- orthorhombic Ni₃Zr₂ (space group Cmce, No. 64): r²SCAN plasma frequency 3.21 eV, root-mean-square Fermi velocity 2.46 ×10⁵ m/s, λ × ρ0 12.5 ×10⁻¹⁶ Ω m², plasma frequency along the direction where it is lowest 2.69 eV, maximum Drude plasma frequency 3.86 eV, best-axis ρλ 9.36 ×10⁻¹⁶ Ω m²
- orthorhombic In₄LaSr (space group Imm2, No. 44): r²SCAN reflectance at 450 nm 56 %, reflectance at 550 nm 56 %, reflectance at 633 nm 57 %, reflectance at 650 nm 58 %
- orthorhombic CuZrHfSi₄ (space group Cmcm, No. 63): r²SCAN average interband contribution to Im(ε) in the 800–2500 nm range 33
- GeSeS (space group P21/c): r2SCAN+rVV10 average Bader charge of Ge 1.22 e, average Bader charge of Se -0.50 e, average Bader charge of S -0.72 e